Task: estimate the PBE result for RbTa2Se4 [P-6m2].
Answer: energy of formation -1.0 eV per atom

Task: estimate the r²SCAN result for CdPbP14 [Pnma].
Answer: energy of formation -0.1 eV per atom

Task: estimate the PBE result for Li₂SrGe (lithium strontium germanide) [Pmmn].
Answer: energy of formation -0.4 eV per atom

Q: What does r²SCAN give for thallium tetrafluoroborate [I4₁/amd]?
A: The energy of formation is -2.8 eV per atom.